Compound & Case & Theory & Remark & Result \\
\hline
V_O–S pair near the monoclinic HfO2(001)/amorphous SiO2 heterointerface & 0.7 Å inside the m-HfO2 layer, measured from interface 1 & HSE06 hybrid DFT & one site in one model; the defect moves or rebonds away from this site; its depth differs with its charge & net magnetic moment (spin only) in charge state +4 0.00 Bohr magnetons; d(S–O), shortest bond of the S atom, q = +4 1.555 Å; IAO charge of the S atom, charge state +4 0.99 e \\
substitutional nitrogen (N_O) with additional hydrogen near the a-HfO2/a-In2O3 heterointerface & distance from interface 1 into the amorphous In2O3: 0.6 Å & HSE06 hybrid DFT & one site in one model & net magnetic moment (spin only) in charge state 0 0.00 Bohr magnetons \\
an O vacancy near the interface of amorphous Al2O3 on β-Ga2O3(-201) & 1.1 Å into the β-Ga2O3 from interface 1, at a site bonded to 3 Ga & HSE06 hybrid DFT & one site in one model & net magnetic moment (spin only) in charge state 0 0.00 Bohr magnetons; closest Ga–Ga distance across the vacancy at charge 0 2.54 Å \\
interstitial O near the interface of amorphous Al2O3 on amorphous InGa3Zn2O8 & 1.9 Å into the amorphous InGa3Zn2O8 from interface 1, bonded to 2 Ga + 1 Zn at charge +1, bonded to 1 Ga + 1 In + 1 Zn at charge -2 & HSE06 hybrid DFT & one site in one model; its depth differs with its charge & net magnetic moment (spin only) in charge state -1 1 Bohr magnetons; d(O–Ga), shortest bond of the O atom, q = -1 1.873 Å; IAO charge of the O atom, charge state -1 -0.71 e; highest Hirshfeld atomic spin density, on O, q = -1 0.46 Bohr magnetons \\
Si on C's site near the interface of nitrided SiO2 on the polar faces of 4H-SiC & 0.7 Å into the 4H-SiC from interface 1, the Si face, (0001), of 4H-SiC against nitrided SiO2, at a site bonded to 4 Si & HSE06 hybrid DFT & one site in one model; its rebonding leaves an atom further out short of a bond & net magnetic moment (spin only) in charge state +3 1 Bohr magnetons; d(Si–N), shortest bond of the Si atom, q = +3 1.734 Å; IAO charge of the Si atom, charge state +3 0.88 e; highest Hirshfeld atomic spin density, on Si, q = +3 0.26 Bohr magnetons \\
a regular Sn-Al bond with added 2 H near the interface of amorphous Al2O3 on SnO(001) & 0.7 Å into the SnO from interface 1 & HSE06+D3(BJ) & one site in one model & net magnetic moment (spin only) in charge state 0 0.00 Bohr magnetons \\
oxygen vacancy (V_O) close to the interface of arsenic-terminated GaAs(001) with Al2O3 & 4.7 Å deep in a-Al2O3 from interface 1 (top As-terminated (001) surface of GaAs), 2-fold Al-coordinated site & HSE06 hybrid DFT & one site in one model & net magnetic moment (spin only) in charge state +2 0.00 Bohr magnetons; closest Al–Al distance across the vacancy at charge +2 4.47 Å \\
O_i near the SiO2/Si0.75Ge0.25(001) interface, Si0.75Ge0.25 coherently strained to Si & 3.7 Å inward from interface 2 in amorphous SiO2, bonded to 1 O + 1 Si at q = 0 and to 2 Si at q = -2 & HSE06 hybrid DFT & one site in one model; its depth differs with its charge & net magnetic moment (spin only) in charge state -1 1 Bohr magnetons; d(O–Si), shortest bond of the O atom, q = -1 1.677 Å; IAO charge of the O atom, charge state -1 -0.56 e; highest Hirshfeld atomic spin density, on O, q = -1 0.82 Bohr magnetons \\
oxygen vacancy near the HfSiO4/Si(001) interface & d = 7.4 Å into a-HfSiO4 from the lower Si(001) interface (interface 2), site bonded to 1×Hf + 1×Si & HSE06 hybrid DFT & one site in one model & net magnetic moment (spin only) in charge state 0 0.00 Bohr magnetons; shortest Si-Hf internuclear distance across the vacancy with the defect in charge state 0 2.95 Å \\
an O vacancy near the interface of amorphous SiO2 on monolayer MoS2 & 5.5 Å into the amorphous SiO2 from interface 2, at a site bonded to 2 Si & HSE06+D3(BJ) & one site in one model & net magnetic moment (spin only) in charge state +2 0.00 Bohr magnetons; closest Si–Si distance across the vacancy at charge +2 3.87 Å \\
(V_O + F) near the interface of amorphous Al2O3 with overlying orthorhombic Hf0.5Zr0.5O2(100) & distance from interface 1 into the amorphous Al2O3: 0.0 Å & HSE06 hybrid DFT & one site in one model & net magnetic moment (spin only) in charge state 0 1 Bohr magnetons; d(F–Al), shortest bond of the F atom, q = 0 1.949 Å; IAO charge of the F atom, charge state 0 -0.49 e; highest Hirshfeld atomic spin density, on Zr, q = 0 0.39 Bohr magnetons \\
missing O atom near the interface of amorphous HfO2 with amorphous Al2O3 & interface 1, depth 4.1 Å into a-HfO2, 3 hafnium neighbors & HSE06 hybrid DFT & one site in one model & net magnetic moment (spin only) in charge state 0 0.00 Bohr magnetons; closest Hf–Hf distance across the vacancy at charge 0 3.50 Å \\
Si on W's site beside a vacancy of Se in free-standing monolayer 2H-WSe2 & - & HSE06 hybrid DFT & such sites, shapes and spins missed their lab check & total magnetic moment (spin only) in charge state -1 1 Bohr magnetons; minimum Si–Se distance for defect charge -1 2.37 Å; Bader charge of the Si atom in charge state -1 1.72 e; total magnetic moment (spin only) in charge state -2 0.0 Bohr magnetons; minimum Si–Se distance for defect charge -2 2.38 Å; Bader charge of the Si atom in charge state -2 1.59 e \\
N on O's site near the interface of SiO2 on the polar faces of GaN & 6.0 Å into the amorphous SiO2 from interface 2, the N face, (000-1), of GaN against SiO2, at a site bonded to 2 Si & HSE06 hybrid DFT & one site in one model & net magnetic moment (spin only) in charge state +1 2 Bohr magnetons; d(N–Si), shortest bond of the N atom, q = +1 1.839 Å; IAO charge of the N atom, charge state +1 -0.32 e; highest Hirshfeld atomic spin density, on N, q = +1 1.59 Bohr magnetons \\
Sb substitutional at the Hf site of freestanding single-layer 1T-HfS2 & - & HSE06 hybrid DFT & such sites, shapes and spins missed their lab check & total magnetic moment (spin only) in charge state +1 0.0 Bohr magnetons; minimum Sb–S distance for defect charge +1 2.51 Å; Bader charge of the Sb atom in charge state +1 1.82 e; total magnetic moment (spin only) in charge state 0 1 Bohr magnetons; minimum Sb–S distance for defect charge 0 2.58 Å; Bader charge of the Sb atom in charge state 0 1.60 e \\
interstitial H near the interface of Si4O5N2 on Si(001) & 0.0 Å into the amorphous Si4O5N2 from interface 1, bonded to 1 Si at charge +1, bonded to 1 Si at charge -1 & HSE06 hybrid DFT & one site in one model; its rebonding leaves an atom further out short of a bond & net magnetic moment (spin only) in charge state 0 1 Bohr magnetons; d(H–Si), shortest bond of the H atom, q = 0 1.473 Å; IAO charge of the H atom, charge state 0 -0.11 e; highest Hirshfeld atomic spin density, on Si, q = 0 0.48 Bohr magnetons \\
W on Hf's site near the interface of amorphous HfO2 on monolayer WSe2 & 3.4 Å into the amorphous HfO2 from interface 1, at a site bonded to 6 O & HSE06+D3(BJ) & one site in one model & net magnetic moment (spin only) in charge state +2 0.00 Bohr magnetons; d(W–O), shortest bond of the W atom, q = +2 1.791 Å; IAO charge of the W atom, charge state +2 2.01 e \\
interstitial H near the interface of amorphous La2O3 on amorphous SiO2 & 2.4 Å into the amorphous SiO2 from interface 1, bonded to 1 O at charge +1, bonded to 1 Si at charge -1 & HSE06 hybrid DFT & one site in one model & net magnetic moment (spin only) in charge state -1 0.00 Bohr magnetons; d(H–Si), shortest bond of the H atom, q = -1 1.481 Å; IAO charge of the H atom, charge state -1 -0.19 e \\
Si DB (three Si back bonds) with the DB atom replaced by B near the Si2N2O/Si(001) interface & 1.0 angstroms inside the silicon from interface 2 & HSE06 hybrid DFT & one site in one model & net magnetic moment (spin only) in charge state 0 0.00 Bohr magnetons; d(B–Si), shortest bond of the B atom, q = 0 2.068 Å; IAO charge of the B atom, charge state 0 -0.39 e \\
Sn-site Si in free-standing SnO single layer & - & HSE06 hybrid DFT & the same atoms are lower as another defect; such sites, shapes and spins missed their lab check & total magnetic moment (spin only) in charge state -2 0.0 Bohr magnetons; minimum Si–O distance for defect charge -2 1.60 Å; Bader charge of the Si atom in charge state -2 3.28 e \\
an extra Ag atom in silicon-rich hydrogenated amorphous silicon nitride (SiN:H) with 13% H & charge +1, mean over cells' lowest sites & r2SCAN meta-GGA & the glass is a bond-switching model & N↑ − N↓ 0.0 Bohr magnetons \\
C on O's site with added H near the interface of amorphous SiO2 on β-Ga2O3(-201) & β-Ga2O3, d = 3.2 Å from interface 1 & HSE06 hybrid DFT & one site in one model & net magnetic moment (spin only) in charge state +2 1 Bohr magnetons; highest Hirshfeld atomic spin density, on C, q = +2 0.42 Bohr magnetons \\
oxygen interstitial (O_i) in the vicinity of the bixbyite In2O3(001)–amorphous Al2O3 interface & inside the amorphous Al2O3 film, 0.4 Å off interface 2, +2 state bonded to 2 aluminum and 1 indium, -2 state bonded to 4 aluminum & HSE06 hybrid DFT & one site in one model; its depth differs with its charge & net magnetic moment (spin only) in charge state -2 0.00 Bohr magnetons; d(O–Al), shortest bond of the O atom, q = -2 1.780 Å; IAO charge of the O atom, charge state -2 -0.88 e \\
interstitial O near the interface of Al2O3 on cation-terminated In0.5Ga0.5As(001) & 0.8 Å into the In0.5Ga0.5As from interface 2, the lower cation-terminated (001) face of In0.5Ga0.5As against Al2O3, bonded to 1 As + 1 In at charge 0, bonded to 1 Ga + 2 In at charge -2 & HSE06 hybrid DFT & one site in one model & net magnetic moment (spin only) in charge state -2 0.00 Bohr magnetons; d(O–Ga), shortest bond of the O atom, q = -2 1.878 Å; IAO charge of the O atom, charge state -2 -0.87 e \\